Calculated properties

compound & space group & system & functional & remark & result \\
\hline
Ca$_2$TiPd$_3$Sb$_4$ & No. 21 & Sn at the Sb position ($\mathrm{Sn_{Sb}}$) (site 1 of 3), 1-in-12 replacement & MS-B86bl & - & density of states within about 0.4 eV of the Fermi level 0.394 states/eV per atom; spin polarisation near the Fermi level 17.38 %; largest spin moment on one atom 0.466 μB \\
hafnium disilicide & No. 15 & - & r²SCAN+rVV10 & - & density of states within about 0.4 eV of the Fermi level 0.238 states/eV per atom \\
La$_2$Ni$_2$AsP & No. 187 & - & TASK & - & density of states within about 0.4 eV of the Fermi level 0.374 states/eV per atom \\
BaMg6Zn4 & P-6m2 & neutral Zn vacancy (8-fold site), 33-atom cell & DFT-r2SCAN & - & density of states within about 0.4 eV of the Fermi level 0.410 states/eV per atom \\
TiCoGe & No. 157 & Sb at the Ge position ($\mathrm{Sb_{Ge}}$) (next to 6 Co and 3 Ti), 1-in-9 replacement & N12 & doubtful: the cells may be in different spin or electronic states, so their differences needn't come from the stated change & density of states within about 0.4 eV of the Fermi level 0.819 states/eV per atom; spin polarisation near the Fermi level -0.18 %; net spin moment of the cell 0.203 μB; largest spin moment on one atom 0.299 μB \\
Ru$_6$CoAg & No. 123 & Cd at the Ag position ($\mathrm{Cd_{Ag}}$), 1-in-4 replacement & mBEEF & - & density of states within about 0.4 eV of the Fermi level 1.197 states/eV per atom \\
Ca$_3$Ni$_2$Zn$_2$Sb$_4$ & No. 164 & - & HSE12s & - & density of states within about 0.4 eV of the Fermi level 0.390 states/eV per atom \\
Ta4SnC2As & P-6m2 & Zr substituting for Ta (site 1 of 2), 1 in 16 & vdW-DF3-opt2 & - & density of states within about 0.4 eV of the Fermi level 0.397 states/eV per atom \\
Sc$_2$InAlC & No. 123 & - & DFT-PBEsol & - & density of states within about 0.4 eV of the Fermi level 0.280 states/eV per atom \\
Zr$_3$Nb$_2$Sn$_3$ & No. 193 & Cd at the Sn position ($\mathrm{Cd_{Sn}}$), 1-in-12 replacement & r²SCAN+SOC & - & density of states within about 0.4 eV of the Fermi level 0.613 states/eV per atom \\
SrPt$_4$ZnSb & No. 2 & neutral vacancy on the Pt sublattice ($\mathrm{V_{Pt}}$) (site 2 of 4), supercell of 42 atoms & DFT-HSE06 & - & density of states within about 0.4 eV of the Fermi level 0.274 states/eV per atom \\
CaFe4Al8 & I4/mmm & neutral Fe vacancy, 26-atom cell & DFT-r2SCAN & - & density of states within about 0.4 eV of the Fermi level 0.469 states/eV per atom; spin polarisation near the Fermi level -33.58 %; net spin moment of the cell 13.88 μB; largest spin moment on one atom 2.299 μB \\